Calculated properties

We ran OFR2 on Ta₂WCO₂ (No. 38) and found that its theoretical bandgap energy is 0.0 eV.